First-principles data

The band of the O-H stretch of OH bonded to Hf (the 2nd highest in wavenumber of 3 such; one mode per cell) at the reacting site before the step Hf-O-H* + SiH(NMe2)3 → Hf-O-SiH(NMe2)2* + HNMe2 (earlier: HfCl4 binds at O-H and loses Cl as HCl, then H2O replaces the grafted group's Cl with OH, releasing HCl (three times)) on hydroxylated (101) face of α-cristobalite SiO2 with 4.9 OH nm⁻² present as single silanols (supercell cross-section 1.6 nm²) was studied in GGA-PBEsol, where its mean bond distance of the stretching bonds equals 0.969 Å.

Within HSE06 hybrid DFT, the W_Hf–Sr_Hf center in ordered Hf0.5Zr0.5O2 [#7] (polar orthorhombic phase, Hf and Zr in alternate (001) planes, charge -2, spin 1, about C1 symmetry, nucleus: Sr with 8 O at 2.26 to 3.02 Å, part of the defect, 3.71 Å from the atom with the most spin) (remark: the isotropic part lacks core polarization) is found to have a strontium-87 hyperfine tensor eigenvalue closest to zero of -0.06 MHz, an intermediate-magnitude principal value of the ⁸⁷Sr hyperfine tensor of -0.13 MHz and a largest-magnitude principal value of the ⁸⁷Sr hyperfine tensor of -0.51 MHz.

Within HSE06 hybrid DFT, the Zr_Hf–Ti_Hf center in baddeleyite-type hafnium oxide (charge -2, spin 1, about C1 symmetry, nucleus: Zr with 7 O at 1.96 to 2.31 Å, part of the defect, 3.91 Å from the atom with the most spin) (remark: hardly checked against measurements for such a metal; the isotropic part is numerically unsure by about 3 MHz; the isotropic part lacks core polarization) is found to have a ⁹¹Zr isotropic hyperfine coupling constant of 1.64 MHz.

the second intermediate in the aqueous cleavage of the Si-H bond of Si(SiH3)2(OH)-H (a cluster model of silicon) by water (helped by H3PO4) (3 further explicit waters, etchant at 1 mol/L, associative path; at this point: adduct) was studied in ωB97M-V/SMD//B3LYP-D4, where its Wiberg bond order between the central Si and the leaving H equals 0.72, its partial charge on the central Si from IAO population analysis equals 0.80 e and its q_IAO(leaving H) equals -0.30 e.

The Ga_As–Ga_As center in zinc blende gallium arsenide [#216] (charge 0, spin 1, about Cs symmetry, nucleus: As with 4 Ga at 2.44 to 2.46 Å, 4.11 Å from the atom with the most spin, mean of 2 alike) was studied in HSE06 hybrid DFT (remark: the ground state is unsure; the isotropic part lacks core polarization; in a test radical the isotropic part was over 25% off the all-electron value), where its arsenic-75 hyperfine tensor eigenvalue with the smallest absolute value equals 6.76 MHz, its arsenic-75 hyperfine tensor eigenvalue with the middle absolute value equals 8.30 MHz and its largest-magnitude principal value of the ⁷⁵As hyperfine tensor equals 29.8 MHz.

Within HSE06 hybrid DFT, a Ce_Al center in YAl3N4 [#8] (alloy with ordered site occupancy, 2a crystallographic site with 4 adjacent nitrogen atoms, 1.96 Å away on average) (remark: not checked against measurements) is found to have a free-to-bound emission linewidth at room temperature (electron capture in charge state +1) of 0.58 eV.

The reaction AsH2* + H* → AsH* + H2(g) (elimination from an adsorbed fragment; the group's H leaves with the other site's H) at two bonded surface atoms (Ga-AsH2 and P-H) on otherwise clean GaP(110) surface (slab area 1.25 nm² per cell) was studied in transition-state theory on r2SCAN+rVV10 (remark: not checked against measurements; a lower path may exist), where its lg(k/s⁻¹) for passage through the transition state at 400 °C equals -0.9, its lg(k/s⁻¹) for passage through the transition state at 550 °C equals 1.6 and its lg(k/s⁻¹) for passage through the transition state at 700 °C equals 3.2.

Within PBEsol on HSE06 geometries, the V_O–La_Zr center in baddeleyite (zirconia) (charge +2, spin 1/2, on the O site with 3 Zr at a mean 2.09 Å, about C1 symmetry, nucleus: Zr with 6 O at 1.98 to 2.15 Å, 2.15 Å from the atom with the most spin) (remark: the isotropic part is numerically unsure by about 3 MHz; the isotropic part lacks core polarization) is found to have a ⁹¹Zr isotropic hyperfine coupling constant of 8.85 MHz.

the V_Ga(H)_3 defect near the interface of an Al2SiO5 overlayer on GaN(0001) (in the GaN, 3.5 Å away from interface 1 with Al2SiO5, gallium face (0001)) was studied in r2SCAN meta-GGA (remark: one site in one model; a metastable level in HSE06; includes a wider rearrangement of the stack; an unsure charge correction; its depth differs with its charge; the same calculation in HSE06 missed its lab check), where its thermodynamic charge transition level ε(+5/+4) referenced to the GaN valence band maximum equals 1.00 eV, its thermodynamic charge transition level ε(+4/+3) referenced to the GaN valence band maximum equals 1.10 eV and its thermodynamic charge transition level ε(+3/+2) referenced to the GaN valence band maximum equals 1.13 eV.

NiAl (CsCl prototype), Σ3 (111)[1-10] symmetric tilt grain boundary, Sn on Ni site (solute swapped for a Ni atom 1.2 Å from the plane of the boundary, one per 0.57 nm² of boundary area) was studied in r2SCAN meta-GGA (remark: not checked against measurements), where its segregation energy relative to a substitutional site in bulk NiAl (negative = favorable segregation) equals -1.37 eV.

The reaction Ga(CF3COO)* + 2 F* → Ga vacancy + GaF2(CF3COO)(g) at a top Ga atom (originally bonded to 3 F and 2 O) on β-Ga2O3(010) slab with a fluorinated surface holding 11.6 F per nm² (1.37 nm^2 surface supercell) was studied in RPBE//r2SCAN+rVV10 (remark: not checked against measurements; the surface is metastable, as it has a lower form), where its energy cost of releasing the etch product from the surface into the gas phase equals 2.41 eV.

Within ωB97M-V//ωB97X-D3(BJ), gaseous PtCpMe3 (name: (cyclopentadienyl)trimethylplatinum) is found to have a C 2p weight in the hole orbital created by vertical ionization of 69 %, a Pt 5d weight in the hole orbital created by vertical ionization of 24 % and an RMS radius of the vertically ionized orbital of 2.1 Å.

Mg-substituted GaAlAs2 (P-4m2, 12.5% of the Al sublattice, dopant concentration 1.4×10²¹ cm⁻³) (atomically ordered alloy, neutral dopants on a regular lattice, r2SCAN cell of the dopant-free crystal, SOC off) was studied in r2SCAN meta-GGA (remark: not checked against measurements), where its number of free holes contributed by each dopant atom equals 1.

HfCp(NMe2)3 adsorbed on bare β-Mo2N(001) (molecular adsorbate, areal density 0.69 nm⁻²) was studied in r2SCAN+rVV10 (remark: partly dissociated, with a bond stretched by over 18%; the surface is metastable, as it has a lower form), where its net Bader charge of the adsorbate equals -1.10 e and its change in work function on adsorption (ΔΦ) equals -0.71 eV.

Within harmonic transition-state theory on r2SCAN+rVV10//rev-vdW-DF2, the dissociation of adsorbed MoF2 into adsorbed MoF and F on Mo/Si-terminated tetragonal MoSi2(110) (remark: the same calculation in rev-vdW-DF2 missed its lab check on barriers) is found to have a log10 k_fwd (s⁻¹) at 200 °C of 2.1, a log10 k_fwd (s⁻¹) at 300 °C of 4.0, a log10 k_fwd (s⁻¹) at 400 °C of 5.3 and a log₁₀(k_−1/s⁻¹), reverse step, per site with θ = 1 for each reacting adsorbate, T = 300 °C of 8.4.

Within HSE06-D3(BJ)//r2SCAN+rVV10, the reaction Ti(tfac)3* + Htfac(g) → Ti(tfac)4* + H* (on O) (tfac = trifluoroacetylacetonate) at a top Ti atom (originally bonded to 5 O) on bare r-TiO2(110) (r = rutile) (1.15 nm^2 surface supercell) (remark: not checked against measurements; a state may be metastable; crowded by its periodic images; sensitive to the slab's thickness) is found to have a ΔE_rxn for the ligand-uptake step of -0.72 eV.

The reaction Si2H6(g) → SiH3* + SiH3* (dissociative adsorption; SiH3 goes to the In atom and SiH3 to the Sb atom) at two bonded surface atoms (bare In and bare Sb) on clean (110)-oriented InSb surface (periodic surface cell, 1.80 nm²) was studied in r2SCAN+rVV10 (remark: not checked against measurements), where its pre-reaction adsorption energy, negative when bound equals -0.52 eV and its E(product) − E(separated reactants) equals -0.66 eV.

single-layer α-In2Se3-structured In2Se2Te with atomic planes Se/In/Se/In/Te from the bottom up (reversed form, fourfold metal above, in the cell of the polar form with fourfold metal below) was studied in DFT-LDA (remark: not checked against measurements), where its valence band maximum with respect to the top-surface vacuum level equals -5.158 eV and its conduction band minimum relative to the top vacuum level equals -3.832 eV.

Within r2SCAN meta-GGA, Sr on La's site next to interstitial H in rhombohedral LaAlO3 [R-3c] (charge 0, atom: Al with 6 O at 1.81 to 2.06 Å, 2.0 Å from the defect) is found to have a ground-state Bader charge of Al of 2.51 e and a defect-induced change in the Bader charge on aluminum of -0.01 e.

The band of the symmetric B-H stretch of BH2 bonded to two Ge (one mode per cell) at the reacting site after the step B2H6(g) → BH3* + BH3(g) (at two bonded surface atoms (bare Ge and bare Ge)) on otherwise H-covered Ge(110) (1.4 nm² cell) was studied in GGA-PBEsol (remark: not checked against measurements; the product may have lower forms), where its per-cell infrared absorption intensity for light polarized normal to the surface equals 12 km/mol.

Within PBE0-D3(BJ)/SMD//B3LYP-D4, Hf–O bond cleavage in Hf(OH)3-OHf(OH)3 (HfO2 cluster model) by HF2⁻ and NH4⁺ in aqueous solution (microsolvated by 3 additional H2O, c(preassociated etchant) = 1 mol/L, entering ligand first adds to the metal center) (remark: this method missed its lab check; includes the metal's uptake of water; the metal may hold too few waters; forms with a further bridge, which can be much lower, were left out) is found to have a G_rel of the reactant complex (RC) at 25 °C, with the infinitely separated reactants set to zero of -74.1 kJ mol⁻¹, a G_rel of the 1st intermediate (intact bond, new metal-bound group other than H2O, T = 25 °C, referenced to separated reactants) of -138.2 kJ mol⁻¹, a Gibbs free energy change ΔG on going from the separated reactants to the second TS (Hf–F bond formation) at 25 °C of -91.4 kJ mol⁻¹, a relative Gibbs energy ΔG of INT2 (bond uncleaved, incoming non-water group bound to the metal, 25 °C, separated reactants as zero) of -147.1 kJ mol⁻¹, a Gibbs energy ΔG of the Hf–O bond-breaking transition state TS3 at 25 °C referenced to infinitely separated reactants of -96.3 kJ mol⁻¹ and a Gibbs free energy change from the separated reactants to the product complex at 25 °C of -133.3 kJ mol⁻¹.

near-interfacial nitrogen vacancy in the Al2O3/Al0.25Ga0.75N(0001) system (0.9 Å deep in Al0.25Ga0.75N from interface 2, the N-polar (000-1) face of Al0.25Ga0.75N in contact with Al2O3, coordinated by 1 Al and 3 Ga) was studied in TASK (remark: one site in one model; shallow levels aren't counted; the defect moves or rebonds away from this site; includes a wider rearrangement of the stack), where its charge state with minimum formation energy at the Al0.25Ga0.75N VBM equals 3 e and its thermodynamically stable charge state at EF = E_CBM in Al0.25Ga0.75N equals 0.00 e.

Within GGA-PBEsol, random substitution of ruthenium by fluorine in ruthenium aluminide [#221] (11.8 defects per 100 lattice sites, i.e. 24% of the Ru sublattice) (remark: the lattice partly rebuilt itself on relaxing) is found to have a shortest F–F distance of 2.26 Å, a smallest separation between any fluorine atom and its nearest ruthenium neighbour of 2.19 Å, a smallest separation between any fluorine atom and its nearest aluminum neighbour of 1.78 Å, a shortest Ru–Ru distance of 2.33 Å, a smallest separation between any ruthenium atom and its nearest aluminum neighbour of 2.40 Å and a shortest Al–Al distance of 2.65 Å.

Within r2SCAN meta-GGA, an O atom (bonded to 2 Ga and 2 Zn; to 1 Ga and 2 Zn without the defect; 3.89 Å from the defect) at an O vacancy (charge +2; the missing O was bonded to 1 In, 1 Ga and 1 Zn; nearest metals Ga at 2.0 Å, Zn at 2.3 Å, In at 2.8 Å, Ga at 3.1 Å and Zn at 3.1 Å) in amorphous oxide with a metal composition of In:Ga:Zn = 1:4:1 (remark: such values missed their lab check; a learned potential made the glass; includes a lasting rearrangement of the glass) is found to have a nuclear quadrupole coupling constant C_Q of ¹⁷O of -3.32 MHz and an asymmetry parameter η of the electric field gradient tensor of 0.75.